Simulation summary

Task: estimate the r2SCAN on HSE06 geometries result for interstitial O in monoclinic ZrO2 (P21/c) (charge -1, spin 1/2, about C1 symmetry, nucleus: Zr with 7 O at 2.06 to 2.29 Å, 3.19 Å from the atom with the most spin) (remark: this charge is never the stable one; the isotropic part lacks core polarization; in a test radical the isotropic part was over 25% off the all-electron value).
Answer: axial ⁹¹Zr hyperfine coupling b (A∥ = a + 2b) 0.22 MHz

Task: estimate the PBEsol on HSE06 geometries result for a missing O atom next to F on the O site in HfZrO₄ (HZO) (Pc, No. 7) (polar orthorhombic phase, Hf and Zr in alternate (001) planes, charge 0, spin 1/2, on the O site with 2 Hf and 1 Zr at a mean 2.11 Å and the O site with 2 Hf and 2 Zr at a mean 2.19 Å, about C1 symmetry, nucleus: Zr with 6 O at 2.05 to 2.27 Å, 3.53 Å from the atom with the most spin) (remark: hardly checked against measurements for such a metal; the orbital term is left out, and may be large; the isotropic part lacks core polarization).
Answer: axial ⁹¹Zr hyperfine coupling b (A∥ = a + 2b) -4.50 MHz